crystal  space group  case  functional  ω at 50% κph accumulation (100 nm grains) [cm^-1]  ω at 90% κph accumulation (100 nm grains) [cm^-1]
Zn2SnSiN4  Pmn21  at 300 K  DFT (r2SCAN)  94  162
BiCaNSr2  P4/mmm, tetragonal  at 600 K  r²SCAN+rVV10  86  317